Calculated properties

When TaS2Cl2 (space group C2/m) is calculated with r2SCAN+rVV10, the volume is 21.5 Å³ per atom.

When CsRhGe (space group P4/nmm) is calculated with DFT (PBE), the formation energy is -0.38 eV per atom.

When MnFeP2 (space group Pmn2_1) is calculated with DFT (r2SCAN) (remark: the magnetic order is undecided), the net magnetic moment is 0.26 μB per atom.

When CsOs2P2 (space group I4/mmm) is calculated with DFT (PBE), the density is 8.24 g/cm³, the cohesive energy is 5.27 eV/atom and the states at Fermi level is 0.52 per eV per atom.

When lithium-doped ZnTe with a dopant concentration of 10^17.5 cm⁻³, grown at 600 °C and anion share 1 is calculated with VASP (PBEsol with hybrid band edges) (remark: in holes, at the solubility limit), the log10 of the doping limit per cm³ is 17.84.

When the (001) surface of ZrAgAu (space group Cmcm) is calculated with DFT (PBE), the barrier to splitting gaseous H2 in PBE is 0.06 eV, the barrier to splitting adsorbed H2 in PBE is 0.41 eV, the transition-state energy for splitting H2 in PBE is 0.06 eV, the adsorption energy of whole H2 in PBE is -0.35 eV and the energy of H2's fragments side by side in PBE is -0.19 eV.

When tetragonal BiOCl (space group P4/nmm) is calculated with r2SCAN+rVV10, averaged at 300 K, the mean hole mass is 1.11 mₑ.

We ran DFT (r2SCAN) on BaTa2O3(AsO4)2 (space group Cm) and found that its density is 5.52 g/cm³, its energy above competing phases is 7 meV/atom and its cohesive energy is 5.88 eV/atom.